We ran r2SCAN+rVV10 on Ca3SiO (space group Pnma) and found that its E_form is -1.68 eV/atom.
When tetragonal Li₂AlBS₄ (space group I4̄, #82) (wavelength: 1064) is calculated with crystal optics for second-harmonic generation (r2SCAN's bands, shifted to HSE06's gap), the birefringence (λ = 1064 nm) is 0.037 and the shortest phase-matched second-harmonic wavelength is 654 nm.
When rhombohedral NaZn₄As₃ (space group R3̄m, #166) is calculated with GGA-PBEsol, the electron-phonon coupling constant λ at a doping of 0.1 holes per atom is 0.46, the logarithmic average phonon frequency ω_log at 0.1 holes per atom is 8.8 meV, the superconducting Tc from an anisotropic calculation at a hole concentration of 0.1 per atom is 0.8 K and the SC transition temperature (hole-doped, 0.1 h⁺/atom) is 0.7 K.
When orthorhombic Hg₂CdSnF₆ (space group Pnnm, #58) is calculated with r2SCAN with independent particles and HSE06's gap, where absorption reaches 1 per μm (remark: by direct transitions alone, 0.08 eV above the indirect gap), the photon energy at α = 1 × 10⁴ cm⁻¹ is 3.32 eV.
When Hf3W2ReGe3 (space group Amm2) is calculated with phonons alone in r2SCAN, at 300 K, the r2SCAN electron mean free path at room temperature is 1.4 nm.
We ran r2SCAN, from the optical spectrum on rhombohedral TlMgTa₂O₆ (space group R3, #146) (wavelength: 633, thickness: 200) and found that its plasma frequency of the Drude term is 1.54 eV.
When tetragonal Pr₂MgGe₂ (space group P4/mbm, #127) is calculated with r²SCAN (remark: 4f moments left out), the magnetic moment is 0.00 μB per atom.
When orthorhombic NaHgI (space group Cmcm, #63) is calculated with r2SCAN+rVV10, the D_calc is 6.32 g/cm3, the energy relative to competing phases is 60 meV/atom, the cohesive energy (E_coh) is 2.03 eV/atom and the DOS(EF) is 0.09 per eV per atom.
We ran DD-RSH-CAM on orthorhombic SiN (space group Cmc2₁, #36) and found that its computed DD-RSH-CAM direct–fundamental gap difference Eg,dir − Eg is 0.76 eV.
We ran r²SCAN on tetragonal BaPtIn₃ (space group I4mm, #107) and found that its magnetic moment is 0.00 μB per atom.
We ran the RPA on formation and cohesion (on PBE's orbitals) on AlB2 (space group P6/mmm) and found that its RPA formation energy is -0.06 eV/atom and its RPA atomization energy per atom is 4.83 eV/atom. In the lab, it shows a formation enthalpy of -67 kJ/mol (hexagonal).
We ran r2SCAN+rVV10 on trigonal KLi₂LaSb₂ (space group P3̄m1, #164) and found that its E_form is -0.98 eV/atom.
We ran r2SCAN's bands fitted to HSE06's (with spin-orbit coupling) on rhombohedral Y₂SiCl₂ (space group R3̄m, #166) (temperature: 600, bands: hse06, doping: 20) and found that its HSE06+SOC band gap of the bands used (negative for band overlap) is 0.34 eV.
We ran r²SCAN on TlAgSb2Te4 (space group C2/m) and found that its E_form is -0.16 eV/atom.
We ran r2SCAN+rVV10 on monoclinic AgAu₃O₆ (space group Pc, #7) and found that its magnetic moment is 0.00 μB per atom.
When monoclinic VO₂F (space group Cc, #9) is calculated with r²SCAN (remark: without LO-TO splitting), the maximum zone-center phonon frequency (no LO-TO splitting) is 1047 cm^-1.
When cubic Li₂BiSb (space group Fm3̄m, #225) (wavelength: 300, thickness: 10) is calculated with r²SCAN, the minimum ħω_p over polarizations is 9.57 eV, the lowest plasmon energy ħω_pl is 3.90 eV, the width of the transparency window above the lowest plasmon is 0.07 eV, the optical reflectance for 300 nm light is 7 %, the localised surface plasmon Q factor (−ε1/ε2) for 300 nm light is 0.00 and the L* is 99.
When cubic Laves phase HoAl₂ is calculated with r²SCAN, the 300 K resistivity of 8-nm-wide square nanowires calculated with the r²SCAN functional is 55.3 μΩ-cm.
We ran r²SCAN on NaLi3PdH4 (space group I4mm) and found that its magnetic moment is 0.00 μB per atom.
When tetragonal KMgP (space group P4/nmm, #129) is calculated with r2SCAN, of the electrons alone, at long wavelengths, the optical anisotropy Δn is 0.221 and the refractive index n is 2.310.
When orthorhombic BaGeN₂ (space group Cmce, #64) is calculated with HISS, the computed HISS band gap is 4.09 eV and the computed difference between the lowest direct and fundamental band gaps (E_dir − Eg) in HISS is 0.00 eV.
When Na3SCl (space group P63mc) is calculated with r2SCAN+rVV10 (remark: without LO-TO splitting), the maximum zone-center phonon frequency (no LO-TO splitting) is 256 cm^-1.
We ran r2SCAN+rVV10 on tetragonal BaPbI (space group P4/nmm, #129) and found that its D_calc is 6.70 g/cm3, its energy relative to competing phases is 92 meV/atom, its cohesive energy (E_coh) is 3.54 eV/atom and its DOS(EF) is 0.47 per eV per atom.
When Sr3Ga2N4 (space group Pnna) is calculated with r2SCAN, of the electrons alone, at long wavelengths, the refractive index n is 2.353 and the optical anisotropy Δn is 0.123.